Calculated properties

ordered Ge0.5Si0.5O2 (C2221, orthorhombic), O-site P (site 1 of 2), 1 of 16 replaced by HSE06@PBE => theoretical energy of the lowest unoccupied state relative to the highest occupied state 2.680 eV, net spin magnetization integrated over the cell 1 Bohr magnetons, largest local magnetic moment (spin contribution) 0.322 Bohr magnetons
bcc Mo, (001)-oriented surface, film thickness 9.5 Å by DFT-PBEsol => DOS near E_F (about ±0.2 eV) 0.984 states/eV per atom